Calculated properties

RbPdAuCl4 (space group P-1) by r2SCAN → energy above competing phases 37 meV/atom
NaCuNiF6 (space group Pc) by r²SCAN+U → energy above competing phases 12 meV/atom
lithium manganese silicate (space group P1) by r²SCAN+U → energy above competing phases 22 meV/atom
rubidium copper oxide RbCuO (space group Cmcm) by r2SCAN → energy above competing phases 6 meV/atom
CsAu3Te2 (space group P-3m1) by r²SCAN+rVV10 → energy above competing phases 40 meV/atom
barium molybdenum technetium oxide Ba5Mo2Tc2O15 (space group P-3m1) by r²SCAN+U → energy above competing phases 11 meV/atom
Cd1 O5 Sb1 Tl3 (space group P-1) by r²SCAN+rVV10 → energy above competing phases 42 meV/atom
lanthanum beryllium hydride LaBe2H7 (space group P2_1) by r2SCAN → energy above competing phases 36 meV/atom
Ba5 H2 O10 (space group P1) by r2SCAN → energy above competing phases 15 meV/atom
intermetallic LiLuMgAg (space group F-43m) by r2SCAN → energy above competing phases 41 meV/atom
thorium nickel sulfide Th2Ni3S2 (space group P2_1/m) by r2SCAN → energy above competing phases 62 meV/atom, states at Fermi level 0.46 per eV per atom
erbium nickel aluminum silicide Er3Ni2Al2Si2 (space group Amm2) by r2SCAN → energy above competing phases 26 meV/atom, states at Fermi level 0.32 per eV per atom
iron aluminum chromium oxide Fe3Al2Cr3O12 (space group R3) by r2SCAN → energy above competing phases 38 meV/atom, cohesive energy 5.62 eV/atom
intermetallic Cs4Pb9 (space group I4mm) by PBE → energy above competing phases 21 meV/atom
rubidium sodium gallium hydride RbNaGa2H4 (space group P2_1/m) by r2SCAN → energy above competing phases 16 meV/atom
B4 N3 Sc2 Ti3 (space group P-3m1) by PBE → energy above competing phases 23 meV/atom
strontium iron oxide Sr4Fe4O11 (space group P4/mmm) by r²SCAN+U → energy above competing phases 17 meV/atom
F1 N1 S1 (space group P1) by r²SCAN+D4 → energy above competing phases 274 meV/atom
hafnium cobalt boride HfCo3B2 (space group R-3m) by r2SCAN → energy above competing phases 32 meV/atom, states at Fermi level 0.31 per eV per atom
iron rhodium nitride Fe6Rh2N (space group Cmmm) by r2SCAN → energy above competing phases 118 meV/atom, states at Fermi level 0.52 per eV per atom
silver ruthenium niobium oxide Ag2RuNbO6 (space group C2) by r2SCAN → energy above competing phases 34 meV/atom
F11 Ge2 Tl3 (space group I4/mmm) by r2SCAN → energy above competing phases 2 meV/atom
Hf1 Mo1 S2 Te2 (space group P3m1) by r2SCAN → energy above competing phases 7 meV/atom, states at Fermi level 0.09 per eV per atom
barium chromium ruthenium oxide Ba2CrRuO6 (space group R-3m) by r2SCAN → energy above competing phases 12 meV/atom, cohesive energy 5.49 eV/atom